Q: What does PET-OMat-S (machine-learned potential) give for Nb3Mo3RuCu (Pmm2)?
A: The average volume per atom is 16.1 A^3/atom.

Q: What does HSE give for Pd2In (Fd-3m) (on the lattice of Ni2In)?
A: The electronic density of states near the Fermi level (within about 0.2 eV) is 0.394 states/eV per atom.